First-principles data

At the DFT (LDA) level, Sb substituting for Cd (site 1 of 2) in Cd2Zn2S3Se in R3m (1 in 8) (remark: doubtful: the moment doesn't fit the electron count, so bands are partly filled on this k-mesh) shows a calculated width of the largest electronic gap close to E_F of 0.848 eV and a calculated energy gap between occupied and unoccupied states of 0.000 eV.